Zr6CoAl2 (P-62m) by r²SCAN → formation energy -0.33 eV per atom
Ag2Pd3O8 (C2/m) by r²SCAN → formation energy -0.34 eV per atom
Na2Ag2UTe4 (C2/m) by r²SCAN+rVV10 → formation energy -0.78 eV per atom
alpha-Mn2V2O7 by r²SCAN+U → formation energy -2.33 eV per atom
Mg3TiO2(BO3)2 (Pmc21) by r²SCAN → formation energy -2.98 eV per atom
Gd6NpO12 (R-3) by r²SCAN+U → formation energy -3.72 eV per atom
FeVTe3 (P2_1/m) by r²SCAN+rVV10 → formation energy -0.30 eV per atom
Tl4HgBr6 (P4/mnc) by r²SCAN+rVV10 → formation energy -0.86 eV per atom